Calculated properties

We ran r²SCAN on marcasite iron ditelluride and found that its θ_D^el is 372.4 K.